Within GGA-PBE, Pb1 S1 Se1 Sn1(11-20) surface [R3m] (8.5 Å film) is found to have an ionization potential of 4.53 eV.